When the reaction Ru(CH2CHCHCH2)(PhEt)* → Ru(CH2CHCHCH2)* + PhEt* on Ru(0001) precovered with 7.5 CO per nm² (1.59 nm² cell, PhEt: ethylbenzene) is calculated with harmonic transition-state theory on optB88-vdW//rev-vdW-DF2 (remark: the same calculation in rev-vdW-DF2 missed its lab check on clean surfaces' barriers; may be too fast, as any rise to the separated fragments isn't counted), the decadic logarithm of the reactive sticking coefficient at 300 °C in the absence of blocking by the layer is 0.0.
We ran r2SCAN on Hf diffusion by exchange with a vacancy in AlRu (Pm3̄m) (substitutional on the Al site, paired with V_Al) (remark: this method missed its lab check; a structure wasn't relaxed in its final electronic state; the vacancy wasn't relaxed in its final electronic state) and found that its extrinsic diffusion activation energy (fixed vacancy concentration) is 3.55 eV.
When the ligand transfer F* + GeCl4 → Cl* + GeFCl3, which hands Cl to a top Al atom (originally bonded to 2 O and 2 F) on a-Al₂O₃ with 7.2 F/nm² (1.11 nm² supercell) is calculated with RPBE//r²SCAN+rVV10 (remark: r2SCAN+rVV10 missed its lab check on barriers; a lower path may exist; one patch of a glass that a learned potential made; the surface is metastable, as it has a lower form), the Ea from the adsorbed state is 0.83 eV, the transition-state energy relative to the separated reactants is 1.04 eV, the reverse activation barrier relative to the adsorbed products is 0.37 eV and the overall activation barrier including product desorption (maximum energy increase from any state to a subsequent one) is 1.04 eV.
We ran RPBE on rescaled rev-vdW-DF2 geometries on atomic S on the ferromagnetic Ni(111) surface (2.1 S atoms/nm², most stable site) (remark: the same calculation in rev-vdW-DF2 missed its lab check on pure metals) and found that its binding energy of S on the surface with respect to gaseous H₂S − H₂ (negative when exothermic) is -1.60 eV.
When Cd-doped GaAlAs₂ (P-4m2, 1.4×10²¹ cm⁻³, 12.5% of Al sites substituted) (ordered alloy supercell, periodic charge-neutral doping, pristine r2SCAN lattice constants, SOC not included) is calculated with LAK on r²SCAN geometries (remark: not checked against measurements), the distance of EF below the VB edge is 0.230 eV and the conduction band edge energy measured from the Fermi level is 1.892 eV.
When the ligand transfer F* + SiHCl(CH3)2 → Cl* + SiHF(CH3)2, which hands Cl to a top Ca atom (originally bonded to 7 F) on CaF2(111) (1.52 nm² cell) is calculated with ωB97M-V//r²SCAN+rVV10 (remark: r2SCAN+rVV10 missed its lab check on barriers; a barrierless path may exist; a lower path may exist), the Ea from the adsorbed state is 0.61 eV, the transition-state energy relative to the separated reactants is 0.20 eV, the reverse activation barrier relative to the adsorbed products is 1.23 eV and the overall activation barrier including product desorption (maximum energy increase from any state to a subsequent one) is 0.61 eV.
We ran ωB97M-V//ωB97X-D3(BJ) on the gas-phase protolysis Cu(dmap)2 + CH3CH(CH3)OH → Cu(CH3CH(CH3)O)(dmap) + Hdmap (Hdmap: 1-dimethylamino-2-propanol, dmap: 1-dimethylamino-2-propoxide) (remark: this method missed its lab check on activation energies; the saddle lies below the separated products) and found that its 298 K activation enthalpy for the doublet channel measured from the separated-reactant asymptote is -14.2 kJ/mol.
When the ligand-exchange pathway from Ga(C₂H₅)F₂ + Zn(C₂H₅)₂ to Ga(C₂H₅)₂F + Zn(C₂H₅)F in the gas phase is calculated with ωB97X-D3(BJ), the d(Ga-F) for the reacting bond of reactant 1 is 1.75 Å, the Mayer bond order in reactant 1 of the Ga–F bond involved in the reaction is 0.99, the q(Ga) (Hirshfeld, reactant 1) is 0.67 e, the r(Zn-C) for the reacting bond of reactant 2 is 1.96 Å, the MBO(Zn–C) for the reacting bond in the second reactant is 0.97 and the Hirshfeld partial charge on the Zn atom of the second reactant is 0.48 e.
When vanadium (V, which isn't a vacancy) on Hf's site in monoclinic HfO2 (P21/c) (charge -1, spin 1, about C1 symmetry, nucleus: O with 3 Hf at 2.12 to 2.21 Å and 1 V at 2.18 Å, 2.18 Å from the atom with the most spin) is calculated with PBEsol on HSE06 geometries, the ¹⁷O A_iso is 2.73 MHz, the A_dip(¹⁷O) (A∥ = A_iso + 2A_dip) is 1.27 MHz, the ¹⁷O nuclear quadrupole coupling e²Qq/h is -1.08 MHz and the spin-up minus spin-down electron count in the atom's Voronoi cell is 0.018 electrons.
When the splitting of surface-bound SiF into adsorbed fluorine and silicon atoms on Ir(100) is calculated with harmonic transition-state theory on optB88-vdW//rev-vdW-DF2 (remark: the same calculation in rev-vdW-DF2 missed its lab check on barriers), the log10 of the forward rate coefficient in s⁻¹ at 200 °C is -11.2, the log10 of the forward rate coefficient in s⁻¹ at 300 °C is -7.0, the log10 of the forward rate coefficient in s⁻¹ at 400 °C is -4.0 and the lg(k_rev/s⁻¹) at 300 °C, site-normalised, unit coverages is 7.7.
We ran r²SCAN+rVV10 on an α-In2Se3-type monolayer of GaInTe3 (Te-Ga-Te-In-Te from the bottom) (the polar form is the one with its fourfold metal below, lowest form kept from a search in a 1×1 cell, on the polar form's lattice, space group P3m1) (remark: not checked against measurements; the gap closes away from the polar form, so it's sensitive to the k-mesh; only roughly relaxed, and may have returned to the polar or another known form) and found that its E − E_polar is 11.00 meV per 5-atom cell.
When Hf_Si near the interface of amorphous SiO₂ capped with orthorhombic Hf₀.₅Zr₀.₅O₂(100) (layer: amorphous SiO₂, distance from interface 2: 6.0 Å, bonded atoms: 4 O) is calculated with TASK (remark: one site in one model; shallow levels aren't counted), the stable charge across the gap of orthorhombic Hf0.5Zr0.5O2 is 0.00 e.
When C replacing Ge (C_Ge) in Ge₄SeS₃ (P1̄) (ordered alloy, Wyckoff 2i, coordinated by 2 S and 1 Se at an average distance of 2.47 Å, most favourable growth limit, chemical potentials relative to the elemental phases of 0 eV (C) and 0 eV (Ge)) is calculated with r²SCAN+rVV10 with HSE06 band edges (remark: not checked against measurements), the charge-state +2 formation energy (EF at the VB maximum) is 2.96 eV, the charge-state +1 formation energy (EF at the VB maximum) is 3.22 eV, the charge-state 0 formation energy (EF at the VB maximum) is 3.95 eV, the charge-state -1 formation energy (EF at the VB maximum) is 4.89 eV, the charge-state -2 formation energy (EF at the VB maximum) is 6.14 eV and the energy of defect formation with the Fermi level at the gap centre is 3.95 eV.
When an O atom (neighbours Ga at 1.88 Å (which has 4 O), Zn at 1.95 Å (4 O), Zn at 1.99 Å (4 O)) in amorphous ternary oxide containing gallium and zinc in a mole ratio of 1 to 2 (pristine structure from quench run 2, 1 eV line broadening, absolute energy scale set by the measured peak of ZnO) is calculated with r²SCAN with half a core hole (remark: such values missed their lab check; a learned potential made the glass), the O K-edge onset energy (σ = 0.25 Mb) is 531.92 eV, the O K-edge absorption centroid position in the 528–548 eV window is 538.77 eV, the oxygen K-edge absorption peak energy (1st of 2 peaks) is 536.5 eV and the O K-edge absorption peak energy (2nd of 2 peaks) is 545.4 eV.
We ran LAK on r²SCAN geometries on AlN (P63mc) with Ge on 1.39% of the Al sites (6.7×10²⁰ cm⁻³) (periodic array of neutral dopants, at the undoped r2SCAN lattice, no spin-orbit coupling) (remark: not checked against measurements) and found that its shift of the valence band maximum on doping, referenced to the host atomic cores is -0.003 eV, its spectral weight retained by the valence band edge is 98 %, its germanium character of the valence band edge is 0.4 % and its minority-spin VBM minus majority-spin VBM is 0.018 eV.
We ran r²SCAN+rVV10 on rev-vdW-DF2 geometries on an ordered monolayer of the phosphonic acid C4H11O3P (R-PO(OH)2 → RPO3H* + H*, R = butyl, H* on a surface anion) on clean (001) surface of monoclinic ZrO₂ (coverage 3.73 molecules nm⁻², 1 per surface cell) (remark: this kind of calculation missed its lab check; such changes were mostly too negative; the surface may rebuild to a lower form) and found that its change in work function after coating, taken as the vacuum-level step with band bending neglected is -1.27 eV.